Calculated properties

PBE+D3(BJ) run on WMo3S8 (P-6m2), uniaxial strain ε = +0.75% along [11-20] finished: mean transverse strain = -0.139 %